DFT results

compound, system, method, remark, result
"Si0.5Ge0.5(100)-(2×1), with one H on each dimer atom", "etch step (*Ge)GeH3 + *Ge-H → *Ge + *Ge + GeH4(g) (GeH4 leaving, with a neighbour's H; once the site has reacted with 2 H2), 1.22 nm² cell", RPBE//r2SCAN+rVV10, r2SCAN+rVV10 missed its lab check on barriers; one random arrangement of the alloy, Ea 1.38 eV
dimerized silicon (100)-(2×1) with one Si–H bond per dimer atom, "reaction Si-H* + SiMe3(NHSiMe3) → Si-NHSiMe3* + SiHMe3 (ligand's swap with surface hydrogen), 1.18 nm² cell", RPBE//r2SCAN+rVV10, not checked against measurements, "barrier height ΔE‡ referenced to the adsorbed reactant state 2.90 eV; ΔETS (vs. separated reactants) 3.28 eV; E(TS) − E(adsorbed products) 2.53 eV; overall activation energy (maximum energy increase from any state to any later state, including desorption) 3.28 eV"